## surface reaction CH4(a) → CH3(a) + H(a) on Rh(111) at a pre-existing CH3 coverage of 7.9 nm⁻², slab area 1.01 × 10⁻¹⁴ cm² per cell
rev-vdW-DF2 results
remark: not checked against measurements; the layer rearranges into a higher form than its reference, and a lower one may exist; the search may have missed a lower arrangement of the layer
energy of reaction with all species adsorbed separately: 1.24 eV

## amorphous SiO2 film surface with an areal OH density of 4.1/nm², reaction [C4H6O2]H* + RuO4 → [C4H6O2]ORuO2(OH)* at a full inhibitor layer of butanoic acid (bound by nPrCOOH + OH* → C4H7O2* + H2O; 3.4 per nm²), less one molecule per cell,, 1.45 nm² of surface per supercell
HSE06-D3(BJ)//r2SCAN+rVV10 results
remark: not checked against measurements; one patch of a glass that a learned potential made; the slab has a lower form
reaction energy to the adsorbed products, relative to the separated reactants: -1.73 eV

## CH3CH2CH(a) → CH3CH2C(a) + H(a) on the (110) face of CsCl-prototype RuSi terminated by both Ru and Si
r2SCAN+rVV10//rev-vdW-DF2 results
remark: not checked against measurements
energy of reaction with all species adsorbed separately: -0.08 eV

## otherwise clean Si(001)-2×1 under −1.5% in-plane strain, reaction SiH2Cl* → SiHCl* + H* (decomposition of an adsorbed fragment; the group's H moves to a surface Si atom that is three or more bonds from its site, and its Si atom bonds to a surface Si atom that is two bonds from its site) at the two atoms of one dimer (Si-SiH2Cl and Si-Cl), slab model with a 2.29 nm² lateral cell
r2SCAN+rVV10 results
remark: not checked against measurements
reaction energy (negative = exothermic): -0.90 eV

## reaction CH3CH* → CH3C* + H* on Si-terminated ZrSi2(021) (axes c < a < b)
RPBE//rev-vdW-DF2 results
remark: not checked against measurements
energy of reaction with all species adsorbed separately: -0.20 eV

## the reaction CH2NH2* → CH2* + NH2* on N/Ti-terminated TiN(100)
RPBE//rev-vdW-DF2 results
remark: not checked against measurements
energy of reaction with all species adsorbed separately: 0.76 eV

## elementary step *SiH4 + *F → *SiH3 + *HF on the Si-terminated RhSi(011) surface (MnP structure, b < a < c)
rev-vdW-DF2 results
remark: not checked against measurements
energy of reaction with all species adsorbed separately: 0.57 eV

## *AlHI → *AlI + *H on the Al/Rh-terminated RhAl(110) facet
rev-vdW-DF2 results
remark: this method puts whole depositions too far uphill; a bond is so stretched that an adsorbate may be little more than its pieces
energy of reaction with all species adsorbed separately: -0.15 eV

## Si(001)-(2×1), otherwise clean, 1 subsurface P atom under the site, reaction PH2* → PH* + H* (decomposition of an adsorbed fragment; the group's H moves to a surface Si atom that is two bonds from its site, and its P atom bonds to a surface Si atom that is two bonds from its site) at the two atoms of one dimer (Si-PH2 and Si-H), slab model with a 2.36 nm² lateral cell
rev-vdW-DF2//r2SCAN+rVV10 results
remark: not checked against measurements; a bare dimer is flat rather than buckled in some state
reaction energy (negative = exothermic): -0.13 eV
reaction energy to the product at the most stable site found: -0.77 eV

## non-crystalline Si3N4 with 4.3 surface NH2 and 4.3 surface NH per square nanometer, reaction Hhfac → C5HO2F6* + H* (Hhfac = hexafluoroacetylacetone (enol)), 1.16 nm² of surface per supercell
HSE06-D3(BJ)//r2SCAN+rVV10 results
remark: not checked against measurements; its edge-sharing tetrahedra may be unusually reactive; one patch of a glass that a learned potential made; the slab has a lower form
reaction energy to the adsorbed products, relative to the separated reactants: -1.32 eV

## *CH2C(CH2)O → *CH2C(CH)O + *H over Ir(111)
optB88-vdW//rev-vdW-DF2 results
remark: not checked against measurements
energy of reaction with all species adsorbed separately: 0.60 eV

## otherwise H-covered InN(0001)-(2×2) N-adatom surface, reaction NH2* + H* → NH3(g) (recombinative desorption) at an adatom and the nearest rest atom (N-H and In-NH2), slab model with a 1.30 nm² lateral cell
RPBE//r2SCAN+rVV10 results
remark: not checked against measurements
reaction energy with products still adsorbed: 1.31 eV